DFT results

Q: What does rev-vdW-DF2 give for Si3H8 adsorbed on Si-terminated NiSi2(111) precovered with 15.6 Ni per nm² (1.15 nm² cell) (remark: an adsorbate has partly split; it may split as it lands)?
A: The minimum bond length from adsorbed-species silicon to surface nickel is 2.31 Å, the d_min(Si_ads-Si_surf) is 2.67 Å, the minimum bond length from adsorbed-species hydrogen to surface nickel is 1.52 Å, the length of the longest Si-H bond within the adsorbed species is 1.83 Å and the max. Si-Si bond length (adsorbate) is 2.90 Å.